DFT results

With HSE06+D3(BJ), we obtain for rhombohedral ordered GaP0.25As0.5Sb0.25 in R3m, rhombohedral a computed minimum vertical band gap of 0.440 eV.